Calculated properties

Formula & System & Theory & Remark & Dissociation energy to interstitial H 4.9 Å inside the 4H-SiC, Fermi level at the top of the 4H-SiC valence band [eV] & Binding energy (bound if positive) versus interstitial H at a depth of 4.9 Å in 4H-SiC, Fermi energy at mid-gap of 4H-SiC [eV] & Hydrogen binding energy (> 0 if bound) relative to the interstitial 4.9 Å within 4H-SiC, E$_{F}$ at the CBM of 4H-SiC [eV] \\
\hline
Ti on Si's site with added H near the interface of nitrided SiO2 on the polar faces of 4H-SiC & 3.1 Å into the 4H-SiC from interface 1, the Si face, (0001), of 4H-SiC against nitrided SiO2 & DFT-r2SCAN & one site in one model; its depth differs with its charge; not checked against measurements & 1.67 & 2.29 & 2.37 \\